According to r²SCAN, monoclinic ZnCdMg2TeSO2 (No. 6) (remark: doubtful: the cell and its end members may not have kept one structure) has a mixing enthalpy with respect to Pm Mg2CdZnS2O2 and Pm Mg2CdZnTe2O2 of 57.18 meV per atom.